Calculated properties

[SevenNet-l3i5+D3(BJ) (machine-learned potential)] Ga2Al5P7 (R3m): polycrystalline shear modulus in the Voigt-Reuss-Hill approximation = 41.43 GPa, E_Hill = 107.9 GPa, elastic stiffness coefficient c11 = 156.1 GPa, elastic stiffness coefficient c12 = 63.11 GPa, elastic stiffness coefficient c13 = 52.31 GPa, elastic stiffness coefficient c33 = 168.3 GPa
[DFT (r2SCAN)] ZrVCu2Ge4 (No. 99): elastic stiffness coefficient c33 = 200.5 GPa, elastic stiffness coefficient c44 = 92.12 GPa, Poisson's ratio (Hill) = 0.242, isotropic aggregate VP = 5.656 km s⁻¹, polycrystalline transverse sound velocity = 3.301 km s⁻¹, Debye characteristic temperature from elastic data = 439.9 K
[r²SCAN+SOC] AuAlSe2 (R-3m): atomic volume = 22.9 Å³/atom
[DFT (PBEsol)] GeBiSbSe4, two-dimensional (2D) nanosheet (remark: doubtful): harmonic average of the effective mass of holes over crystal directions = 0.435 m_0
[r²SCAN+D3(BJ)] HfTiZr2O8 (No. 5): formation energy = -3.45 eV per atom
[HISS] Zr2Co2Cu (No. 15): calculated bandgap energy = 0.00 eV
[optPBE-vdW] SmFe2C2 (No. 139): formation energy = -0.27 eV per atom
[DFT (PBEsol)] Fe2Co5Ni (No. 139), -3% [001] uniaxial strain: atomic volume = 10.5 Å³/atom